Computed values

With MN15, we obtain for NiCoVSi3 [R3m] an onset of the high-absorption region (α ≥ 10/μm) of 2.878 eV, a reflectivity at 589 nm of 41.27 %, an index of refraction at 589 nm of 4.593, an extinction coefficient at 589 nm of 0.000, an index of refraction at 193 nm of 2.436 and an extinction coefficient at 193 nm of 2.989.
Calculations on anatase titanium dioxide (-1.5% [100] uniaxial strain, lateral dimensions fixed) with revM06 yield an onset of the high-absorption region (α ≥ 10/μm) of 6.252 eV, a reflectivity at 589 nm of 12.76 %, an index of refraction at 589 nm of 2.111, an extinction coefficient at 589 nm of 0.000, an index of refraction at 193 nm of 2.927 and an extinction coefficient at 193 nm of 0.271. When unstrained TiO2 (anatase, I41/amd) is measured, the refractive index is 2.55 (visible).
Calculations on PbSn3O8 [Pm] (ε_biax = +1% in the (001) plane) with DFT (r2SCAN) yield an onset of the high-absorption region (α ≥ 10/μm) of 2.606 eV, a reflectivity at 589 nm of 18.13 %, an index of refraction at 589 nm of 2.451, an extinction coefficient at 589 nm of 0.255, an index of refraction at 193 nm of 1.952 and an extinction coefficient at 193 nm of 0.660.
Calculations on KNiO6I [P312] (+2.4% uniaxial strain along [0001]) with hybrid DFT (HSE06) yield an onset of the high-absorption region (α ≥ 10/μm) of 3.304 eV, an index of refraction at 589 nm of 2.119 and an extinction coefficient at 193 nm of 1.107.
With DFT (PBEsol), we obtain for LuZn2SbO6 [C2/m] an onset of the high-absorption region (α ≥ 10/μm) of 3.805 eV, a reflectivity at 589 nm of 15.86 %, an index of refraction at 589 nm of 2.320, an extinction coefficient at 589 nm of 0.079, an index of refraction at 193 nm of 2.509 and an extinction coefficient at 193 nm of 0.765.
With BEEF-vdW, we obtain for SbAs3Se2Te4 [Pm] an onset of the high-absorption region (α ≥ 10/μm) of 0.982 eV, a reflectivity at 589 nm of 66.97 %, an index of refraction at 589 nm of 5.019, an index of refraction at 193 nm of 1.120 and an extinction coefficient at 193 nm of 1.133.
Calculations on MoSr3O6 [C2/m] (under 10 GPa pressure) with DFT (PBEsol) yield an onset of the high-absorption region (α ≥ 10/μm) of 2.937 eV, a reflectivity at 589 nm of 17.45 %, an index of refraction at 589 nm of 2.435, an extinction coefficient at 589 nm of 0.000, an index of refraction at 193 nm of 2.240 and an extinction coefficient at 193 nm of 0.171.
With DFT (PBEsol), we obtain for IrAsTe [Pca21] (-2.25% uniaxial strain along [010]) an onset of the high-absorption region (α ≥ 10/μm) of 1.720 eV, a reflectivity at 589 nm of 51.88 %, an index of refraction at 589 nm of 5.792, an extinction coefficient at 589 nm of 1.421, an index of refraction at 193 nm of 1.478 and an extinction coefficient at 193 nm of 2.606.
With hybrid DFT (HSE06), we obtain for Zr3HfS6Se2 [P3m1] an onset of the high-absorption region (α ≥ 10/μm) of 2.125 eV, a reflectivity at 589 nm of 33.09 %, an index of refraction at 589 nm of 3.652, an extinction coefficient at 589 nm of 0.439, an index of refraction at 193 nm of 2.446 and an extinction coefficient at 193 nm of 1.826.
With r²SCAN+D3(BJ), we obtain for ZrHfI4Cl2 [C2] (ε_biax = +1% in the (001) plane) (remark: doubtful) an onset of the high-absorption region (α ≥ 10/μm) of 0.566 eV.
Calculations on HRhS2 [Pmn21] with GW (G₀W₀@r²SCAN) yield an onset of the high-absorption region (α ≥ 10/μm) of 1.601 eV, a reflectivity at 589 nm of 45.52 %, an index of refraction at 589 nm of 3.757, an extinction coefficient at 589 nm of 2.226, an index of refraction at 193 nm of 1.711 and an extinction coefficient at 193 nm of 1.425.
With DFT-LDA, we obtain for AlLiRb2H6 [Fm-3m] an onset of the high-absorption region (α ≥ 10/μm) of 4.613 eV, a reflectivity at 589 nm of 12.94 %, an index of refraction at 589 nm of 2.124, an extinction coefficient at 589 nm of 0.000, an index of refraction at 193 nm of 1.374 and an extinction coefficient at 193 nm of 1.985.
Calculations on Ag2HgSnS2Se2 [C2] with DFT (r2SCAN) yield an onset of the high-absorption region (α ≥ 10/μm) of 1.569 eV, a reflectivity at 589 nm of 26.05 %, an index of refraction at 589 nm of 2.807, an extinction coefficient at 589 nm of 0.831, an index of refraction at 193 nm of 2.106 and an extinction coefficient at 193 nm of 1.614.
With hybrid DFT (HSE06), we obtain for Cs3SF [Pm-3m] an onset of the high-absorption region (α ≥ 10/μm) of 3.715 eV, a reflectivity at 589 nm of 9.831 %, an index of refraction at 589 nm of 1.913, an extinction coefficient at 589 nm of 0.000, an index of refraction at 193 nm of 1.493 and an extinction coefficient at 193 nm of 0.361.
With DFT (r2SCAN), we obtain for strontium hafnium selenide (SrHfSe3) [Amm2] (at the lattice parameters of BaHfSe3) an onset of the high-absorption region (α ≥ 10/μm) of 1.768 eV, a reflectivity at 589 nm of 34.26 %, an index of refraction at 589 nm of 3.671, an extinction coefficient at 589 nm of 0.719, an index of refraction at 193 nm of 2.231 and an extinction coefficient at 193 nm of 1.437.
With DFT (r2SCAN), we obtain for Cu2CdSiTe4 [Ama2] an onset of the high-absorption region (α ≥ 10/μm) of 1.350 eV, a reflectivity at 589 nm of 31.23 %, an index of refraction at 589 nm of 3.328, an extinction coefficient at 589 nm of 0.790, an index of refraction at 193 nm of 1.620 and an extinction coefficient at 193 nm of 2.210.